| formula | space group | functional | result |
|---|---|---|---|
| TaNb7 | I4/mmm | r2SCAN | Fermi-level density of states g(EF) in the presence of SOC 1.41 per eV per atom; cohesive energy Ec including the spin-orbit interaction 6.50 eV per atom |
| In₃Te₂Se | I4/mmm, No. 139 | r²SCAN+rVV10 | real part of the dielectric function at 633 nm 6.2; optical dielectric constant (imaginary part, 633 nm) 2.9 |